DFT results

Cs2LiRhF6 [P-3m1] was studied in DFT-PBEsol, where its elastic constant C33 equals 62.88 GPa, its elastic constant C44 equals 3.89 GPa, its Poisson's ratio (Hill average) equals 0.337, its longitudinal speed of sound in a polycrystal equals 2.804 km/s, its transverse speed of sound in a polycrystal equals 1.390 km/s and its elastic Debye temperature equals 180.6 K.
Within DFT-PBEsol, Zr3O [R-3c] is found to have a density of states within about 0.4 eV of the Fermi level of 0.608 states/eV per atom.
Within PET-MAD-S 1.6 (machine-learned potential), InGa3P4 [P3m1] is found to have a mean lattice thermal conductivity at 300 K of 44.26 W/(m K), a lattice thermal conductivity across the c axis at 300 K of 49.02 W/(m K), a lattice thermal conductivity along the c axis at 300 K of 34.76 W/(m K) and a mean lattice thermal conductivity at 300 K with a single isotope of each element of 46.05 W/(m K).
BaScZn [P4/mmm] was studied in PET-MAD-S 1.6 (machine-learned potential), where its formation energy equals 0.01 eV per atom.
Er2BiS2 [I4/mmm] was studied in DFT-PBEsol, where its calculated band gap equals 0.00 eV.
potassium trithioantimonate(III) [R3m] was studied in DFT-PBEsol, where its volume equals 29.5 Å³ per atom.
SrZnSn [P63/mmc] was studied in TASK, where its density of states within about 0.2 eV of the Fermi level equals 0.136 states/eV per atom.
SnGe3S8 [C2/m] was studied in DD-RSH-CAM+SOC, where its calculated smallest direct gap equals 1.832 eV.
Within r²SCAN+SOC, Mn2NiPt9 [P-3m1] is found to have a density of states within about 0.4 eV of the Fermi level of 0.824 states/eV per atom, a largest spin moment on one atom of 3.970 μB and a largest orbital moment on one atom, in size of 0.027 μB.
Sn4As7N [R3] was studied in DFT-HSE06, where its density of states within about 0.4 eV of the Fermi level equals 0.239 states/eV per atom.
Ga5As4Sb [I-4m2] (on the lattice of In5As4Sb) was studied in GFN1-xTB (tight binding), where its lowest optical phonon at the zone centre (negative if imaginary) equals 39.96 cm⁻¹.
Within DFT-PBEsol, BaCaAg2Sn2 [Imm2] (-0.75% biaxial strain in the (100) plane) is found to have a volume of 26.1 Å³ per atom.
LiRu [P-6m2] was studied in vdW-DF, where its volume equals 14.1 Å³ per atom.
SnCd2SSe2 [P3m1] was studied in DFT-r2SCAN, where its lattice constant a equals 4.057 Å, its lattice constant c equals 9.874 Å, its density equals 6.294 g/cm³ and its mean distance to the nearest neighbour equals 2.826 Å.
GaAl2N3 [P4/nmm] (+2.4% biaxial strain in the (110) plane) was studied in DFT-r2SCAN, where its volume equals 8.9 Å³ per atom.
Experiment gives CaF2 (Fm-3m) a formation enthalpy of -1219.6 kJ/mol (fluorite, 298 K). alpha-calcium difluoride was studied in DFT-PBEsol, where its formation energy equals -3.96 eV per atom.
CuCd2AlSe4 [I-42m] was studied in DFT-r2SCAN, where its formation energy equals -0.74 eV per atom.
Experiment gives B (phase not stated) at ambient pressure a shear modulus of 201 GPa (ceramic, ultrasonic velocity) and a Young's modulus of 400 GPa. Within DFT-PBEsol, alpha-elemental boron [R-3m] (at 2.5 GPa) is found to have a shear modulus (Hill average) of 208.6 GPa, a Young's modulus (Hill average) of 479.5 GPa, an elastic constant C11 of 490.2 GPa, an elastic constant C12 of 119.3 GPa and an elastic constant C13 of 52.03 GPa.
TaPtAl [F-43m] (-3.6% uniaxial strain along [110], other dimensions held) was studied in DFT-r2SCAN, where its energy relative to the unstrained cell equals 24.72 meV/atom and its uniaxial stress, positive in tension equals -12.22 GPa.
Sn2Pb2S3Se [Cm] was studied in AM05, where its volume equals 25.4 Å³ per atom.
Co4NiAu [P4/mmm] was studied in DFT-PBEsol, where its formation energy equals 0.13 eV per atom.
Mg6SeTe5 [R3] (+3% biaxial strain in the (10-10) plane, other dimensions held) was studied in DFT-PBEsol (remark: without LO-TO splitting), where its highest zone-center phonon frequency equals 255 cm⁻¹.
Within vdW-DF3-opt2, InGaTe [P3m1] (+2% uniaxial strain along [0001]) is found to have a volume of 28.0 Å³ per atom.
ZrRu3Si2 [P6/mmm] was studied in RPA@r²SCAN (remark: doubtful: it includes the strain energy of another functional's geometry), where its formation energy equals -0.50 eV per atom.